First-principles data

the reaction cyclo[C(CH3)N(CH3)SiH2N(CH3)]* → cyclo[C(CH3)N(CH3)SiHN(CH3)]* + H* on Ni/Si-terminated NiSi(010) (axes b < a < c)
functional: harmonic transition-state theory on optB88-vdW//rev-vdW-DF2
remark: the same calculation in rev-vdW-DF2 missed its lab check on barriers
log10 k_fwd (s⁻¹) at 200 °C: 10.3
log10 k_fwd (s⁻¹) at 300 °C: 10.8
log10 k_fwd (s⁻¹) at 400 °C: 11.2
log10 of the reverse rate coefficient in s⁻¹ per surface site at 300 °C, for unit coverages of the reacting species: 8.2

reaction TaH3Cp2* → TaH3(Cp)* + (Cp)* on N-terminated ε-TaN(10-11)
functional: harmonic transition-state theory on RPBE//rev-vdW-DF2
remark: an adsorbate's ring lies on the surface, and has nearly left its metal; it probably has a faster way to split
log10 k_fwd (s⁻¹) at 200 °C: 9.0
log10 k_fwd (s⁻¹) at 300 °C: 9.8
log10 k_fwd (s⁻¹) at 400 °C: 10.4

reaction Ir(C2H4)(Cp)* → Ir(C2H4)* + (Cp)* on Ir(100)
functional: harmonic transition-state theory on RPBE//rev-vdW-DF2
remark: an adsorbate's ring lies on the surface, and has nearly left its metal
log10 k_fwd (s⁻¹) at 200 °C: 7.1
log10 k_fwd (s⁻¹) at 300 °C: 8.1
log10 k_fwd (s⁻¹) at 400 °C: 8.9

the reaction Si3H8* → SiH3SiHSiH3* + H* on Si-terminated NiSi2(111) precovered with 15.6 Si per nm², 1.15 nm² cell
functional: harmonic transition-state theory on optB88-vdW//rev-vdW-DF2
remark: the same calculation in rev-vdW-DF2 missed its lab check on clean surfaces' barriers
log10 k_fwd (s⁻¹) at 200 °C: 5.9
log10 k_fwd (s⁻¹) at 300 °C: 7.1
log10 k_fwd (s⁻¹) at 400 °C: 8.0
log10 of the reactive sticking coefficient at 300 °C: -4.8

bond-breaking step HCOOH* → CHOH* + oxygen adatom on molybdenum (110) with a preadsorbed CH₂CHCH₂ density of 2.7 nm⁻², 1.12 nm² cell
functional: harmonic transition-state theory on optB88-vdW//rev-vdW-DF2
remark: the same calculation in rev-vdW-DF2 missed its lab check on clean surfaces' barriers
log10 k_fwd (s⁻¹) at 200 °C: 9.0
log10 k_fwd (s⁻¹) at 300 °C: 9.7
log10 k_fwd (s⁻¹) at 400 °C: 10.3

reaction Hf(HCl)Cp2(NH)Cl* → HfCp2(NH)Cl* + HCl* on Hf/N-terminated HfN(100)
functional: harmonic transition-state theory on optB88-vdW//rev-vdW-DF2
remark: the same calculation in rev-vdW-DF2 missed its lab check on barriers; an adsorbate's ring lies on the surface, and has nearly left its metal; the barrier may be far too high, as the path may not begin at the reactant's lowest pose; a reactant or product has no intact minimum
log10 k_fwd (s⁻¹) at 200 °C: -6.2
log10 k_fwd (s⁻¹) at 300 °C: -2.7
log10 k_fwd (s⁻¹) at 400 °C: -0.2

bond scission in SiHI₂* yielding SiI₂* + H* on Si-terminated Mo₃Si(110) after adsorption of an additional 11.8 Si atoms nm⁻², 1.35 nm² cell
functional: harmonic transition-state theory on r²SCAN+rVV10//rev-vdW-DF2
remark: the same calculation in rev-vdW-DF2 missed its lab check on clean surfaces' barriers
log10 k_fwd (s⁻¹) at 200 °C: 3.6
log10 k_fwd (s⁻¹) at 300 °C: 5.2
log10 k_fwd (s⁻¹) at 400 °C: 6.3

the reaction CHCHCHC* + O* → CCHCHC* + OH* on Pt(111)
functional: harmonic transition-state theory on r²SCAN+rVV10//rev-vdW-DF2
remark: the same calculation in rev-vdW-DF2 missed its lab check on barriers
common logarithm of the rate constant of the forward reaction in s⁻¹ per site, at 200 °C and unit coverages: -0.7
common logarithm of the rate constant of the forward reaction in s⁻¹ per site, at 300 °C and unit coverages: 1.7
common logarithm of the rate constant of the forward reaction in s⁻¹ per site, at 400 °C and unit coverages: 3.3
log10 of the reverse rate coefficient in s⁻¹ per surface site at 300 °C, for unit coverages of the reacting species: -0.5